Computed values

Task: estimate the PBEsol result for tetragonal Zr-Pt-Ag compound ZrPt5Ag2 (space group I4/mmm, no. 139).
Answer: reflectance at 589 nm 58.14 %, refractive index at 589 nm 3.837, extinction coefficient at 589 nm 3.643, refractive index at 193 nm 1.423 and extinction coefficient at 193 nm 1.867

Task: estimate the PBEsol result for tetragonal Mn-Co-Al compound Mn4CoAl5 (space group P4/mmm, no. 123) ((001) in-plane biaxial strain of +1%, no out-of-plane cell relaxation).
Answer: reflectance at 589 nm 50.16 %, refractive index at 589 nm 2.480, extinction coefficient at 589 nm 2.792, refractive index at 193 nm 2.158 and extinction coefficient at 193 nm 2.618